Ge1 Pt6 Si2 [#157] (biaxially strained by +2.25% in the (0001) plane, cell otherwise fixed) was studied in DFT-PBEsol (remark: doubtful: the cells may differ in a second way, such as a distortion that only some of them made, so their differences needn't come from the stated change), where its energy relative to the unstrained cell equals 15.55 meV/atom.
Bi1 Ga1 Ge2 Te5 [#156] ((0001) in-plane biaxial strain of -1.5%) was studied in rev-vdW-DF2, where its energy relative to the unstrained cell equals 3.137 meV/atom and its mean in-plane stress, positive in tension equals -1.132 GPa.
Ga1 In3 S1 Se3 [#156] ((0001) in-plane biaxial strain of +2.25%) was studied in MACE-MPA-0+D3(BJ) (machine-learned potential), where its energy relative to the unstrained cell equals 8.114 meV/atom and its mean in-plane stress, positive in tension equals 1.950 GPa.
Within DFT (r2SCAN), zinc-blende mercury selenide ((001) in-plane biaxial strain of +4.5%) is found to have an energy relative to the unstrained cell of 12.01 meV/atom and a mean in-plane stress, positive in tension of 1.428 GPa.
Bi1 Sb3 Se1 Te5 [#160] ((0001) in-plane biaxial strain of +1%) was studied in MACE-MPA-0+D3(BJ) (machine-learned potential), where its energy relative to the unstrained cell equals 1.059 meV/atom and its mean in-plane stress, positive in tension equals 0.539 GPa.
Within r2SCAN+D4, Mg6 N2 P1 Sb1 [#123] (-3.6% axial strain in the [110] direction) is found to have an energy relative to the unstrained cell of 12.82 meV/atom and a uniaxial stress, positive in tension of -7.654 GPa.
alpha-quartz silica [#154] ((0001) in-plane biaxial strain of -1%) was studied in PET-OMat-S+D3(BJ) (machine-learned potential), where its energy relative to the unstrained cell equals 0.723 meV/atom and its mean in-plane stress, positive in tension equals -0.938 GPa.
Zr2Te3 [R-3] (+1.5% uniaxial strain along [0001]) was studied in MACE-MPA-0 (machine-learned potential), where its energy relative to the unstrained cell equals 1.132 meV/atom and its uniaxial stress, positive in tension equals 0.844 GPa.
Within RPBE, Ge5 Si1 [#44] (-3% axial strain in the [100] direction) is found to have an energy relative to the unstrained cell of 8.188 meV/atom and a uniaxial stress, positive in tension of -3.654 GPa.
Pb2ZrTiO6 [I4mm] (+1.5% biaxial strain in the (001) plane, other dimensions held) was studied in PET-OMat-S (machine-learned potential), where its energy relative to the unstrained cell equals 5.552 meV/atom and its mean in-plane stress, positive in tension equals 4.043 GPa.
clinoenstatite (magnesium metasilicate) [#14] (+1.2% axial strain in the [100] direction) was studied in rigid-ion Morse (force field), where its energy relative to the unstrained cell equals 0.811 meV/atom and its uniaxial stress, positive in tension equals 2.051 GPa.
Within PET-MAD-S 1.6 (machine-learned potential), O6 Si1 Sn1 Zn2 [#146] (biaxially strained by +3% in the (11$\bar{2}$0) plane, cell otherwise fixed) is found to have an energy relative to the unstrained cell of 26.14 meV/atom and a mean in-plane stress, positive in tension of 13.21 GPa.
Within MACE-MPA-0 (machine-learned potential), Al1 As3 Ga2 In1 Sb1 [#25] ((010) in-plane biaxial strain of -3%) is found to have an energy relative to the unstrained cell of 15.31 meV/atom and a mean in-plane stress, positive in tension of -3.099 GPa.
Al1 B1 N2 [#8] ((001) in-plane biaxial strain of +1%) was studied in PET-OMat-S (machine-learned potential), where its energy relative to the unstrained cell equals 2.714 meV/atom and its mean in-plane stress, positive in tension equals 4.848 GPa.
Within PET-OMat-S (machine-learned potential), spinel sodium molybdate (-1% axial strain in the [001] direction) is found to have an energy relative to the unstrained cell of 0.334 meV/atom and a uniaxial stress, positive in tension of -0.780 GPa.
Hg7ZnSe3Te5 [R3m] (+2.25% biaxial strain in the (0001) plane, other dimensions held) was studied in PET-OMAD-S (machine-learned potential), where its energy relative to the unstrained cell equals 9.563 meV/atom and its mean in-plane stress, positive in tension equals 2.046 GPa.